Calculated properties

According to transition-state theory on r2SCAN+rVV10, bis(acetylacetonato)dicarbonylruthenium adsorbed on a full inhibitor layer of (dimethylamino)trimethylsilane (bound by SiMe3(NMe2) + H* → SiC3H9* + C2H7N; 0.7 per nm²) on methyl-functionalized amorphous SiO2 (model of SiOCH) with 2.8 Si-CH3/nm² and 1.4 OH/nm² (slab cell with a surface area of 1.45 nm²) (remark: not checked against measurements; one patch of a glass that a learned potential made; the slab may have a lower form; with estimated vibrations) has an Arrhenius activation energy of molecular desorption at 250 °C of 0.84 eV, a log10(ν_des / s⁻¹) for desorption of the intact molecule at 250 °C of 18.7, a log10 of the molecular desorption rate constant in s⁻¹ at 150 °C of 8.6, a log10 of the molecular desorption rate constant in s⁻¹ at 250 °C of 10.6 and a log10 of the molecular desorption rate constant in s⁻¹ at 350 °C of 11.9. At the transition-state theory on HSE06-D3(BJ)//r2SCAN+rVV10 level, MoCl5 adsorbed on a full inhibitor layer of butylphosphonic acid (bound by BuPO3H2 + OH* → PC4H10O3* + H2O; 4.5 per nm²), less one molecule per cell, on hydroxylated monoclinic ZrO2(-111) with 4.5 bridging OH nm⁻² (slab cell with a surface area of 1.33 nm²) (remark: not checked against measurements; the reference layer relaxed to a lower form; with estimated vibrations) shows an Arrhenius activation energy of molecular desorption at 400 °C of 0.69 eV, a log10 of the molecular desorption rate constant in s⁻¹ at 250 °C of 9.9, a log10 of the molecular desorption rate constant in s⁻¹ at 400 °C of 11.4 and a log10 of the molecular desorption rate constant in s⁻¹ at 550 °C of 12.3. At the transition-state theory on HSE06-D3(BJ)//r2SCAN+rVV10 level, H2 adsorbed on a full inhibitor layer of acetylacetone (enol) (bound by Hacac + OH* → C5H7O2* + H2O; 2.0 per nm²) on a-TiO2 with a surface OH coverage of 4.1 per nm² (slab cell with a surface area of 1.46 nm²) (remark: r2SCAN+rVV10 missed its lab check on layers' densities and losses; one patch of a glass that a learned potential made) shows an Arrhenius activation energy of molecular desorption at 250 °C of 0.06 eV, a log10 of the molecular desorption rate constant in s⁻¹ at 150 °C of 12.6, a log10 of the molecular desorption rate constant in s⁻¹ at 250 °C of 12.8, a log10 of the molecular desorption rate constant in s⁻¹ at 350 °C of 12.8 and a log10 of the molecular desorption rate constant in s⁻¹ at 450 °C of 12.9. According to transition-state theory on optB88-vdW//r2SCAN+rVV10, isopropoxodimethylaluminium adsorbed on a full inhibitor layer of acetic acid (bound by AcOH + OH* → C2H3O2* + H2O; 5.4 per nm²), less one molecule per cell, on a-Al2O3 with a surface OH coverage of 7.2 per nm² (slab cell with a surface area of 1.11 nm²) (remark: not checked against measurements; one patch of a glass that a learned potential made; the reference layer relaxed to a lower form; the slab has a lower form; with estimated vibrations) has an Arrhenius activation energy of molecular desorption at 250 °C of 1.65 eV, a log10 of the molecular desorption rate constant in s⁻¹ at 150 °C of 1.8, a log10 of the molecular desorption rate constant in s⁻¹ at 250 °C of 5.6 and a log10 of the molecular desorption rate constant in s⁻¹ at 350 °C of 8.1. According to transition-state theory on r2SCAN+rVV10, tetrakis(dimethylamido)hafnium adsorbed on a full inhibitor layer of acetic acid (bound by AcOH → C2H3O2* + ½ H2; 5.6 per nm²), less one molecule per cell, on clean TiN (100) facet (slab cell with a surface area of 1.78 nm²) (remark: not checked against measurements; its electronic state is in doubt; with estimated vibrations) has an Arrhenius activation energy of molecular desorption at 250 °C of 1.10 eV, a log10(ν_des / s⁻¹) for desorption of the intact molecule at 250 °C of 19.1, a log10 of the molecular desorption rate constant in s⁻¹ at 150 °C of 5.9, a log10 of the molecular desorption rate constant in s⁻¹ at 250 °C of 8.5 and a log10 of the molecular desorption rate constant in s⁻¹ at 350 °C of 10.2. According to transition-state theory on r2SCAN+rVV10, MoCl5 adsorbed on a full inhibitor layer of 1,2,4-triazole (bound by triazole → C2H3N3*; 2.6 per nm²), less one molecule per cell, on Mo(110) (clean surface) (slab cell with a surface area of 1.54 nm²) (remark: not checked against measurements; with estimated vibrations) has an Arrhenius activation energy of molecular desorption at 400 °C of 7.07 eV, a log10(ν_des / s⁻¹) for desorption of the intact molecule at 400 °C of 18.1, a log10 of the molecular desorption rate constant in s⁻¹ at 250 °C of -50.1, a log10 of the molecular desorption rate constant in s⁻¹ at 400 °C of -34.9 and a log10 of the molecular desorption rate constant in s⁻¹ at 550 °C of -25.2. At the transition-state theory on optB88-vdW//r2SCAN+rVV10 level, HfCl4 adsorbed on a full inhibitor layer of 3-hexyne (bound by hexyne + H* → C6H11*; 2.7 per nm²) on amorphous MoO3 with 4.1 OH per nm² (a model of molybdenum's native oxide) (1.46 nm² cell) (remark: not checked against measurements; one patch of a glass that a learned potential made; with estimated vibrations) shows an Arrhenius activation energy of molecular desorption at 250 °C of 1.04 eV, a log10 of the molecular desorption rate constant in s⁻¹ at 150 °C of 5.4, a log10 of the molecular desorption rate constant in s⁻¹ at 250 °C of 7.8 and a log10 of the molecular desorption rate constant in s⁻¹ at 350 °C of 9.4. At the transition-state theory on rev-vdW-DF2//r2SCAN+rVV10 level, SiH3(NSi2H6) adsorbed on a-Si3N4 surface bearing 4.3 NH2 groups and 4.3 NH groups per nm² (slab cell with a surface area of 1.16 nm²) (remark: not checked against measurements; one patch of a glass that a learned potential made; the slab has a lower form) shows an Arrhenius activation energy of molecular desorption at 250 °C of 0.52 eV, a log10 of the molecular desorption rate constant in s⁻¹ at 150 °C of 11.2 and a log10 of the molecular desorption rate constant in s⁻¹ at 250 °C of 12.4.